Formula  Space group  Case  Theory  Remark  Result
the reaction SiCl2I2* → SiClI2* + Cl* on Si-terminated ZrSi2(021) (axes c < a < b)  -  -  harmonic transition-state theory on optB88-vdW//rev-vdW-DF2  the same calculation in rev-vdW-DF2 missed its lab check on barriers; the path may rise further; only an estimate, as no saddle converged  lg(k_fwd/s⁻¹) at 200 °C 10.9; lg(k_fwd/s⁻¹) at 300 °C 11.0; lg(k_fwd/s⁻¹) at 400 °C 11.2; log10 of the reverse rate constant in s⁻¹ at 300 °C, per site at unit coverages -1.7; log₁₀ of the surface reaction probability per collision from the gas phase at 300 °C 0.0
interstitial oxygen close to the interface of a-HfO2 on 1L MoS2  -  0.1 Å into the monolayer MoS2 from interface 2, bonded to 3 Hf at charge +2, bonded to 3 Hf at charge -2  HSE06+D3(BJ)  one site in one model; its depth differs with its charge  net spin polarization N↑ − N↓ in charge state -1 1 Bohr magnetons; d(O–Hf), shortest bond of the O atom, q = -1 2.116 Å; intrinsic atomic orbital (IAO) partial charge of O in charge state -1 -0.69 e; Hirshfeld spin population of the most spin-polarized atom, O, charge state -1 0.67 Bohr magnetons
cubic diamond (carbon)  -  O–Be complex (OC–BeC), q = -1, S = 1/2, approximate Cs symmetry  r²SCAN on HSE06 geometries  -  sum of Be atomic spin populations 0.00 electrons; sum of C atomic spin populations 0.91 electrons; sum of O atomic spin populations 0.09 electrons
tungsten diselenide  -  knocked-on selenium atom, 2H form, struck atom bound to 3 tungsten atoms, supercell of 150 atoms at 0 K on the r2SCAN+rVV10 lattice, initial momentum approx. 3° off [000-1] and 128° off the direction toward a bonded neighbour, its line passing 0.2 Å from the W site 4.9 Å further on  r²SCAN molecular dynamics  -  peak displacement of the struck atom (20.6 eV recoil) 2.99 Å; peak displacement of the struck atom (24.8 eV recoil) 3.12 Å; peak displacement of the struck atom (29.7 eV recoil) 3.23 Å; peak displacement of the struck atom (35.7 eV recoil) 3.34 Å; peak displacement of the struck atom (42.8 eV recoil) 3.44 Å; peak displacement of the struck atom (46.9 eV recoil) 3.48 Å
a free-standing (101) film of 8 cation layers cut from polar orthorhombic (Pca21) Hf0.5Zr0.5O2  -  polar axis c, Hf and Zr in alternate planes, with 1 × (3 O replaced by 2 N) on each face per 37 Å² cell, faces named by its polarization as cut  r²SCAN+rVV10  not checked against measurements; the film left that phase as it relaxed, and what it became depends on the search  effective CN in cation plane 7, counted from the surface toward which the polarization points 6.1; effective CN in cation plane 8, counted from the surface toward which the polarization points 4.7
hexagonal rhenium  P6_3/mmc  magnesium impurity atoms dissolved  optB86b-vdW on r²SCAN geometries  the same calculation in r2SCAN missed its lab check on differences between solutes  equilibrium vacancy-mechanism diffusion activation energy Q, measured from its lowest-energy site 4.81 eV
CH2CCHCHCHCHCC* → CCHCHCHCHCC* + CH2* on the Al/Cu-terminated θ-CuAl2(101) surface  -  -  optB88-vdW//rev-vdW-DF2  not checked against measurements  reaction energy E_rxn, non-interacting separate adsorbates 0.58 eV
P/Li co-substituted rutile TiO2 (3 P and 1 Li per 16 f.u., each replacing one Ti)  -  lowest-energy arrangement identified, unstressed, P1, a ≤ b in the ideal rutile setting, single-domain constant-strain response at 0 K  DFT (LDA)  the same calculation in r2SCAN+rVV10 missed its lab check; the rutile cell can't hold a distortion that may lower it; the cell is polar, so this may be a frozen ferroelectric's response; undoped rutile TiO2 comes out much too soft  mean static relative permittivity 47.2; zero-frequency relative permittivity along a 41.8; static εr along b 49.0; static relative permittivity along the c axis 50.8
Nb in place of one Rh atom 3.7 Å below the Rh(100) surface  -  -  r²SCAN+rVV10 on rescaled rev-vdW-DF2 geometries  the same calculation in rev-vdW-DF2 missed its lab check on pure metals  ΔE_sub (Nb from Nb(s), Rh to Rh(s)) -1.75 eV
reaction HfCpN* + H* → HfN* + CpH* on Hf/N-terminated HfN(100)  -  -  harmonic transition-state theory on rev-vdW-DF2  this method missed its lab check on barriers; the saddle is only one stage's, and another may be higher; DFT didn't follow the whole path  log10 of the forward reaction rate per site in s⁻¹ at unit coverages and 200 °C -9.4; log10 of the forward reaction rate per site in s⁻¹ at unit coverages and 300 °C -5.6; log10 of the forward reaction rate per site in s⁻¹ at unit coverages and 400 °C -2.9; log10 of the reverse rate constant in s⁻¹ at 300 °C, per site at unit coverages 5.9
MgZnO2 in space group Pmc2₁ with 3.12% Sb substitution on the Mg sublattice, 6.6×10²⁰ cm⁻³  -  ordered alloy, periodic dopants in charge state q = 0, undoped lattice parameters from r2SCAN, w/o SOC  DFT-r2SCAN  not checked against measurements  Fermi level relative to the conduction band minimum in the rigid-band model of the undoped host with the same number of electrons 0.752 eV; Fermi-level DOS of the undoped crystal in the rigid-band approximation (RBA) at the same electron density n 1.6e+21 per eV per cm³
HF-mediated Zr–O bond scission in the ZrO2 model cluster Zr(OH)3-OZr(OH)3 in water  -  1 more explicit water molecule(s), etchant 1 M, mechanism in which the metal first takes up the new group  r²SCAN-D4/SMD//B3LYP-D4  this method missed its lab check; the change with temperature is unreliable; rough, as its top isn't a saddle; the metal has fewer neighbors than in many solids, so may react far more easily than its film; the metal may hold too few waters; ωB97M-V's barriers on metals are below measured ones; forms with a further bridge, which can be much lower, were left out  common logarithm of the transition-state theory (TST) rate per bond per second in 1 molar etchant at 80 °C 4.7
amorphous GaZnO_x (Ga/Zn = 5/1)  -  Zn atom (bonded to 4 O; 3.21 Å from the defect) at interstitial H (charge -1; as a hydroxyl; nearest metals Ga at 2.4 Å, Ga at 2.6 Å, Zn at 2.7 Å, Ga at 3.0 Å and Ga at 3.2 Å)  DFT-r2SCAN  not checked against measurements; a learned potential made the glass; metals trap two of the electrons; includes a lasting rearrangement of the glass; without the cell's charged background, about 0.2 eV higher per unit of positive charge; with the core hole its sign may differ  Zn 1s XPS binding energy shift (initial-state approximation) referenced to the mean of all Zn sites in the defect-free film 0.24 eV; change in the atom's initial-state Zn 1s binding energy on introducing the defect 0.10 eV
fluorinated (-111) surface of monoclinic HfO2 with 18.3 F atoms per nm²  -  ligand transfer F* + SnCl4 → Cl* + SnFCl3, which hands Cl to a top Hf atom (originally bonded to 5 F and 3 O), 1.31 nm² surface cell  RPBE//r²SCAN+rVV10  not checked against measurements; the starting site has a lower form; the surface is metastable, as it has a lower form  adsorption energy of the reactant in the initial state, negative when bound 0.39 eV; ΔEr from isolated reactants to desorbed products 0.86 eV; reaction energy from the separated reactants to the adsorbed products, before desorption 1.23 eV; desorption energy (E_des) of the gas-phase product -0.37 eV
complexation equilibrium [Cd(C2H3O2)(H2O)5]⁺ + C2H3O2⁻ ⇄ [Cd(C2H3O2)2(H2O)3] + 2 H2O in water  -  ligand, in any protonation state: acetate  r²SCAN-D4/SMD//B3LYP-D4 with 12 explicit outer waters  the same calculation in ωB97M-V/SMD missed its lab check; the method's mean absolute error on like measurements is 2.9 log units  log K for binding at 25 °C 3.9
reduced-density amorphous InGaZnO4 (ρ = 4.75 g cm⁻³)  -  O atom (bonded to 1 In and 2 Ga; 2.80 Å from the defect) at an O vacancy holding two H (charge 0; as two H on metals; the missing O was bonded to 1 In and 3 Zn; nearest metals Zn at 1.8 Å, In at 1.9 Å, Zn at 2.0 Å, Zn at 3.2 Å and Zn at 3.2 Å)  HSE06 on r²SCAN geometries  such values missed their lab check; a learned potential made the glass; includes a lasting rearrangement of the glass  NQCC C_Q for ¹⁷O 5.12 MHz
a shorted capacitor of wurtzite Zn0.67Mg0.33O (0001) between N-ended MoN(0001) electrodes  -  8 cation planes thick, ordered alloy with zigzag chains of the rarer cation, NiAs-type MoN strained to fit the film, abrupt single-domain model, at the interface that the polarization points away from  r²SCAN+rVV10  not checked against measurements; an electrode reconstructed  height of the first electrode layer above the film's outermost cations 2.18 Å; buckling of the interfacial electrode plane 0.07 Å; area-normalized Bader charge of the adjacent half-electrode -1.42 e/nm²; Bader atomic charge averaged over the film's outermost O atoms -1.14 e; maximum O–cation rumpling at the film's termination (positive for O outward) 0.76 Å
pristine (0001) facet of hexagonal-phase La2O3  -  C atom (bonded to 3 H and C) of intact adsorbed EtSH, adsorbate coverage of 0.83 per nm²  HSE06 ΔSCF on r²SCAN+rVV10 geometries  its lab check passed, but had no case like this; at best metastable, as a reacted form is lower; a little less sure, as it converged slowly  BE(C 1s) relative to E_vac of the surface prior to adsorption (single-line experimental calibration) 290.11 eV
antiferroelectric lead zirconate  -  Br incorporated on the O sublattice (BrO), on the 4f site coordinated by 2 Zr at 2.05 Å on average  DFT-HSE06  -  minimum Br–Zr interatomic distance in charge state +1 2.57 Å; distance of the Br atom from the lattice site, charge +1 0.15 Å; minimum Br–Zr interatomic distance in charge state -1 2.61 Å; distance of the Br atom from the lattice site, charge -1 0.15 Å
amorphous In-Ga-Zn oxide (In:Ga:Zn = 3:1:1)  -  Ga atom (bonded to 4 O; 3.98 Å from the defect) at an O vacancy with one H 3.4 Å away (charge -1; as H on metal; the missing O was bonded to 2 In, 1 Ga and 1 Zn; the metals nearest to the vacant site are In at 1.9 Å, In at 1.9 Å, In at 2.5 Å, Zn at 2.5 Å and Ga at 3.3 Å)  LAK on r²SCAN geometries  such values missed their lab check; a learned potential made the glass; metals trap two of the electrons, and in HSE06 such forms are almost never as stable as charge +1; the sign means little, as η is near 1  ⁷¹Ga quadrupolar coupling constant C_Q 10.4 MHz
[Sb(C3H2O4)(OH)4]⁻ anion in water  -  octahedral, singlet, ligand bound by 2 carboxyl O; ligand, in any protonation state: malonate  ωB97M-V/SMD//B3LYP-D4 with no outer waters  -  Sb–ligand Wiberg bond order (carboxyl O donor) 0.43; minimum Sb–OH Wiberg bond order 0.61; largest Wiberg index between antimony and any coordinated OH⁻ 0.62
amorphous InGaO_x (In/Ga = 1/5)  -  O atom (of a hydroxyl; neighbours Ga at 1.95 Å (which has 5 O), In at 2.20 Å (6 O); H at 0.969 Å; 0.97 Å from the defect) at interstitial H (charge -1; as a hydroxyl; nearest metals Ga at 2.5 Å, In at 2.7 Å, Ga at 2.7 Å, Ga at 2.9 Å and Ga at 2.9 Å)  LAK on r²SCAN geometries  such values missed their lab check; a learned potential made the glass; metals trap two of the electrons, and in HSE06 such forms are almost never as stable as charge +1; the sign means little, as η is near 1  NQCC C_Q for ¹⁷O 6.89 MHz; EFG tensor asymmetry 0.98
trigonal tellurium  P3_121  Mn interstitial defect (Mn(i))  r²SCAN+rVV10 with HSE06 band edges  an unsure finite-size correction; a lower state may be missing; spin-orbit coupling matters here, and is left out; less sure for a partly filled d or f shell; this method missed its lab check  (2+/+) double donor level above the valence band 0.38 eV; (2+/+) double donor level below the conduction band 0.23 eV
amorphous InZnO_x (In/Zn = 1/1)  -  In atom (bonded to 6 O at 2.09 to 2.51 Å), quenched structure 5, no defects  DFT-r2SCAN  such values missed their lab check, which had only other elements; a learned potential made the glass  ¹¹⁵In NMR quadrupolar coupling parameter C_Q 244 MHz; EFG tensor asymmetry 0.08
borosilicate glass (BSG) with 4 B atoms per 15 Si atoms (Si30B8O72 cell)  -  reaction Si-O + HCl → Si-Cl + H-O of one molecule with one Si-O bond, site-averaged over 3 representative bonds  r²SCAN on r²SCAN+rVV10 geometries  the same calculation in r2SCAN+rVV10 missed its lab check on reaction energies; the glass is a bond-switching model  energy of the product minus that of the free molecule plus the empty glass 1.19 eV
gaseous Ta(OEt)3  -  name: triethoxotantalum  G0W0@ωB97X-D3(BJ)//ωB97X-D3(BJ)  not checked against measurements  binding energy of the occupied level numbered 1 from the HOMO, degenerate sets counted once 5.5 eV; binding energy of the occupied level numbered 2 from the HOMO, degenerate sets counted once 10.5 eV; binding energy of the occupied level numbered 3 from the HOMO, degenerate sets counted once 10.6 eV; binding energy of the occupied level numbered 4 from the HOMO, degenerate sets counted once 11.1 eV; binding energy of the occupied level numbered 5 from the HOMO, degenerate sets counted once 11.2 eV; binding energy of the occupied level numbered 6 from the HOMO, degenerate sets counted once 13.5 eV
one Ir interstitial in hydrogenated amorphous silicon carbide, a-SiC:H, at 42% H  -  defect charge 0, ensemble average over cells  DFT-r2SCAN  the glass is a bond-switching model; charge or spin leaves the guest in some cells  transition-state total magnetic moment for migration 1 Bohr magnetons; d_min(Ir–X), X = any atom, migration saddle point 1.67 Å; transition-state strain energy of the glass matrix for migration 6.08 eV
c-silicon  -  Bi–Au complex (BiSi–AuSi), charge -1, spin 1/2, about C1 symmetry, nucleus: Au with 3 Si at 2.35 to 2.38 Å and 1 Bi at 2.78 Å, part of the defect, 2.38 Å from the atom with the most spin  PBEsol on HSE06 geometries  -  Voronoi spin population of the atom 0.143 electrons
one H sitting in an O vacancy of amorphous In-Ta oxide having In:Ta = 5:1  -  averaged across sites  DD-PBE0  a learned potential made the glass; not checked against measurements; in r2SCAN it would probably ionise first at some sites  Ea,min of a single metal-to-metal H hop, q = +1 1.18 eV; lowest Eb, metal-bound H → OH, single hop, charge +1 1.22 eV
non-crystalline Hf2Si2O5N2  -  reaction Si-N + HCl → Si-Cl + H-N of one molecule with one Si-N bond, at one 1.7 Å bond picked for a low transition state, with the attacked Si bonded to 3 O and 1 N, and the leaving N to 2 Si and 2 Hf at angles of 88°, 121° and 142° to the bond, in the product  r²SCAN+rVV10  a learned potential made the glass; the attacked bond doesn't fully break  partial charge of the attacked silicon from Bader analysis 3.18 e; leaving N Bader charge -1.97 e; Bader charge q of the Cl from the incoming molecule -0.74 e; Bader effective charge of the H atom that undergoes transfer 0.44 e
4H-SiC  P63mc  Nb on Si's site, 4H polytype, charge -1, spin 1, on the quasi-cubic site of Si, about C3v symmetry, nucleus: Si with 4 C at 1.85 to 1.91 Å, 3.3 Å from the atom with the most spin, mean of 3 alike  PBEsol on HSE06 geometries  the isotropic part lacks core polarization  A_iso(²⁹Si) -20.8 MHz; anisotropic ²⁹Si hyperfine constant b (A∥ = a + 2b) -0.64 MHz
cubic niobium  Im-3m  substitutional Be impurity (BeNb)  PBEsol on r²SCAN geometries  not checked against measurements  solution energy of Be relative to bulk Be 0.66 eV